DFT results

* silver gold germanide AgAu3Ge (C2/c): DFT (PBEsol) density of states within about 0.2 eV of the Fermi level 0.297 states/eV per atom
* CdSr2GeN (P21/m), biaxially strained by -2% in the (001) plane: DFT (PBEsol) density of states within about 0.2 eV of the Fermi level 0.417 states/eV per atom, mean in-plane stress, positive in tension -2.100 GPa